| compound | case | functional | remark | oxygen-17 quadrupolar coupling C_Q [MHz] |
|---|---|---|---|---|
| a-InGaZnO<sub>4</sub> (cooling rate 270 K/ps) | O atom (bonded to 3 In; to 3 In and 1 Zn without the defect; 3.34 Å from the defect) at interstitial H (charge +1; as a hydroxyl; nearest metals Ga at 2.5 Å, In at 2.7 Å, Zn at 3.0 Å, In at 3.2 Å and Ga at 3.6 Å) | HSE06 on r2SCAN geometries | such values missed their lab check; a learned potential made the glass | 3.38 |